Task: estimate the HSE06 result for an H-occupied O vacancy in amorphous Ga-Zn oxide with Ga:Zn = 1:2 (average of 4 sites, each surrounded by 1 Ga + 2 Zn) (remark: a learned potential made the glass; not checked against measurements).
Answer: lowest single-hop barrier (charge +1, from H on metal to a hydroxyl) 1.17 eV

Task: estimate the r2SCAN ΔSCF on r2SCAN+rVV10 geometries result for a surface Zn atom (bonded to 3 O, and to S of the adsorbate; 3.3 Å below the adsorbate-free surface's top heavy atom) beside reacted H2S (split into SH (on Zn) and H (on O)) on amorphous InGaZnO4 with 6.9 OH groups/nm² (coverage 0.86 × 10¹⁴ cm⁻²) (remark: its lab check passed, but had no case like this; one small patch, and a learned potential made the glass; the surface is metastable, as it has a lower form; its calibration, in a metal, may not carry over; other products may be lower).
Answer: core-level Zn 2p3/2 binding energy (from the vacuum level of the adsorbate-free surface, calibrated to one measured line) 1025.92 eV

Task: estimate the RPBE on rescaled r2SCAN geometries result for a self-supporting film (orientation (110), thickness 1.84 nm) of CuAl2 (I4/mcm) (17 atomic planes, both surfaces truncated at the Al plane 1.35 Å above the next Al plane, ordered array of 4.9 H adatoms per nm² on the upper surface, current in the [001] direction at 300 K) (remark: not checked against measurements).
Answer: ballistic conductance per width 17.5 G₀/nm, ballistic conductance per cross-sectional area 0.722 ×10¹⁵ S/m², ratio to the bulk's ballistic conductance per area 0.639, ratio to the bulk's conductivity (at the same constant relaxation time) 0.455 and ratio to the clean film's ballistic conductance (along the same crystal direction) 0.833

Q: What does PBE0-D3(BJ) on r2SCAN+rVV10 geometries give for one H2 molecule in H-containing amorphous SiOCN (11 at.% H, simulated as Si40O40N18C10H14) (site: one cell's bottleneck, ring: 9 Si, 6 N, 3 O, center to nearest atom of undisturbed glass: 1.67 Å, shortest contact: H–H 1.83 Å) (remark: not checked against measurements; the glass is a bond-switching model)?
A: The barrier to permeation (highest point of the easiest path through the glass, relative to the free gas) is 0.14 eV and the barrier to diffusion (highest point of the easiest path through the glass, relative to the lowest site) is 0.31 eV.

Q: What does DD-PBE0 give for a water interstitial (H2O or 2 OH) in amorphous In-Ga-Zn oxide of atomic ratio In:Ga:Zn = 2:1:3 (at a site beside a void where it rests at charge 0 as two hydroxyls, with O bonded to Zn at 2.16 Å, In at 2.19 Å, Zn at 2.29 Å, and O bonded to Zn at 2.02 Å, Zn at 2.16 Å, In at 2.16 Å) (remark: a learned potential made the glass; not checked against measurements, and a related check on crystals missed; one site in one model)?
A: The energy as two hydroxyls less that as the whole molecule is -1.24 eV.

Task: estimate the r2SCAN+rVV10 result for the etch step *NH + HCl(g) → Cl (on 1 Zr) + *NH-H (HCl splitting its H-Cl bond; once the site has reacted with 1 HCl) on bare ZrN(100) (1.36 nm² cell) (remark: not checked against measurements).
Answer: adsorption energy before reaction (negative if bound) -0.72 eV and reaction energy (from the separated reactants to the product) -2.29 eV

Q: What does HSE06 give for the V_O-V_O complex in α-quartz SiO2 (charge +1, spin 1/2, about C1 symmetry, nucleus: O with 2 Si at 1.61 to 1.64 Å, 1.64 Å from the atom with the most spin, the higher in isotropic coupling's size of 2 such) (remark: this charge is never the stable one)?
A: The principal ¹⁷O hyperfine value (smallest in size) is -46.2 MHz, the principal ¹⁷O hyperfine value (middle in size) is -47.8 MHz, the principal ¹⁷O hyperfine value (largest in size) is -69.2 MHz and the core-polarization part of the isotropic ¹⁷O hyperfine coupling is 4.77 MHz.

Task: estimate the LDA result for wurtzite AlN alloyed with In at 8.33% of cation sites, where In-containing and In-free basal cation planes alternate (unstrained Al44In4N48 supercell) (remark: not checked against measurements).
Answer: lattice constant a 3.121 Å and lattice constant c 5.010 Å

Q: What does PBEsol with spin–orbit coupling + Boltzmann transport give for CsCl-type IrAl(110) with 4.0 Cl atoms/nm², randomly deposited and annealed (average of 2 samples, 101 Å² surface supercell) (remark: the same calculation in r2SCAN missed its lab check on pure metals; a wider cell would probably scatter more)?
A: The diffuseness 1 - p of electron scattering (share of drift momentum lost, 0 if specular) is 0.369, the added resistivity times thickness per surface of a thick film (averaged over current directions) is 16.00 μΩ cm nm, the added resistivity times thickness per surface of a thick film (current along [001]) is 10.82 μΩ cm nm and the added resistivity times thickness per surface of a thick film (current along [1-10]) is 21.02 μΩ cm nm.

Task: estimate the r2SCAN-D4//ωB97X-D3(BJ) result for the gas-phase dissociative electron attachment e⁻ + ZrF4(SMe2) → ZrF3(SMe2) + F⁻ (remark: not checked against measurements).
Answer: thermochemical threshold energy at 0 K 3.41 eV

Q: What does r2SCAN + dilute-defect thermodynamics give for HfSi2 (Cmcm) (Hf-rich by 0.2 at.%) (remark: this method missed its lab check on diffusion in compounds)?
A: The effective activation energy at 300 °C of diffusion by the Si vacancy, formation plus migration (along b) is 1.77 eV, the effective activation energy at 300 °C of diffusion by the Hf antisite-vacancy pair, formation plus migration (along b) is 3.76 eV and the effective activation energy at 300 °C of diffusion by the Si interstitial, formation plus migration (along b) is 5.54 eV.

Q: What does rev-vdW-DF2 give for CH3C(O)CHC(CH2)O_ads on rhodium (111)?
A: The shortest bond from adsorbate C to surface Rh is 2.13 Å, the shortest bond from adsorbate O to surface Rh is 2.05 Å, the longest C-C bond length within the adsorbate is 1.50 Å and the longest C-O bond length within the adsorbate is 1.32 Å.